We ran r2SCAN on orthorhombic Nb3Pd [Cmmm, No. 65] and found that its shear modulus μ is 60 GPa and its elastic modulus (E) is 163 GPa. We ran r2SCAN on the (1 0 0) surface of triclinic Cu2ZnSiSeS3 [P1, No. 1] and found that its surface energy γ is 0.49 J m⁻². We ran phonons at Γ and the response to a field (r2SCAN+rVV10) on ZnIn2Se4 [I-4] and found that its static dielectric constant used in AMSET is 10.2 and its effective energy of the polar optical phonons is 25 meV. When rhombohedral Ca3TeO6 [R-3, No. 148] is calculated with r2SCAN, the aa component of the lattice thermal conductivity tensor at 300 K (BTE with r2SCAN force constants) is 9.14 W m⁻¹ K⁻¹, the component of the lattice thermal conductivity tensor along b at 300 K (DFT-r2SCAN, BTE) is 9.14 W m⁻¹ K⁻¹, the lattice thermal conductivity κL in the c direction at 300 K from the phonon BTE with the r2SCAN functional is 8.50 W m⁻¹ K⁻¹, the thermal-conductivity-weighted median phonon mean free path at 300 K from r2SCAN BTE calculations is 61.5 nm, the isotope-pure κph at T = 300 K, averaged over directions (BTE, r2SCAN) is 9.00 W m⁻¹ K⁻¹ and the Γ_4ph/Γ_total of heat-carrying phonons at 300 K (r2SCAN, BTE) is 2.8 %.